r²SCAN+U run on trigonal FeF3 in P-31c finished: heat of formation = -2.63 eV atom⁻¹; vs observed: FeF3 (R-3c): formation enthalpy -1042 kJ/mol (298 K)
GGA-PBE run on tetragonal MnNi5Sb2 in P4/nmm finished: heat of formation = -0.14 eV atom⁻¹